Calculated properties

| compound | space group | case | method | total energy per atom referenced to zero strain [meV atom⁻¹] | mean in-plane normal stress in the tension-positive convention [GPa] |
|---|---|---|---|---|---|
| CoNiB | Ima2, #46 | -1.5% biaxial strain in the (001) plane, other dimensions held | MACE-MPA-0 (machine-learned potential) | 6.869 | -8.744 |